Simulation summary

CH4 adsorbed on α-cristobalite SiO2(101) with 4.9 NH2 per nm², coverage 0.61 per nm², intact / r2SCAN+rVV10 (remark: the surface is metastable, as it has a lower form) / shortest nonbonded C···H distance between adsorbate C and surface H: 2.77 angstrom / largest Δr(C–H) upon adsorption: 0.002 angstrom